DFT results

We ran r2SCAN+rVV10 on Ba2CuS2Br2 (space group I4/mmm) and found that its density ρ is 4.94 g/cc, its ΔE vs. competing phases is 4 meV atom⁻¹, its E_coh is 4.41 eV atom⁻¹ and its D(E_F) is 0.16 per eV per atom. We ran DFT-PBEsol on SrMo₂N₂ (space group P3̄m1) and found that its average volume per atom is 13 Å³ per atom. When Nb₂Te (space group P4/mmm) is calculated with DFT (LDA), the net magnetization is 0.0 μB per atom. We ran DFT-r2SCAN on Bi₂ScAlO₆ (space group R3) (remark: without LO-TO splitting) and found that its top zone-centre optical mode is 714 1/cm. We ran DFT-r2SCAN on Ta₇Ga (space group P4/mmm) and found that its net magnetization is 0.0 μB per atom. We ran DFT-HSE06 on Ra₂PdZrO₆ (space group R3̄m) and found that its calculated direct band gap is 3.12 eV. When Zr4PSBr4 (space group P-3m1) is calculated with vdW-DF3-opt2, the enthalpy of formation is -1.5 eV atom⁻¹. We ran r2SCAN, averaged at 300 K on KLaCdO₃ (space group R3m) and found that its average hole effective mass is 2.30 m_e. When LuZn₁₂ (space group I4/mmm) is calculated with PBEsol, quasi-harmonic to first order, the average linear thermal expansion coefficient at room temperature (PBEsol) is 20.3 ppm/°C, the GGA-PBEsol mean Grüneisen coefficient at room temperature is 2.13 and the isochoric thermal pressure coefficient at room temperature calculated with the PBEsol functional is 5.79 MPa/K. We ran DFT-PBEsol on IrGaGe (space group Cm) and found that its ω_log is 10.8 meV, its defect-free London length λ_L is 48 nm, its superconducting coherence length in the clean limit is 402 nm, its relative spread of the superconducting gap Δ_k across the Fermi surface is 28 % and its product λ⟨ω²⟩ of EPC constant and mean square phonon frequency is 133 meV². When AuGaO₃ (space group Pmma) is calculated with r2SCAN+rVV10, the enthalpy of formation is -1.0 eV atom⁻¹. When La₅AcIn₂ (space group I4/mmm) is calculated with DFT-PBEsol, the ω_log is 7.0 meV, the defect-free London length λ_L is 78 nm, the superconducting coherence length in the clean limit is 16 nm, the relative spread of the superconducting gap Δ_k across the Fermi surface is 23 %, the product λ⟨ω²⟩ of EPC constant and mean square phonon frequency is 93 meV² and the pair-breaking current density in the absence of defects is 101 MA/cm².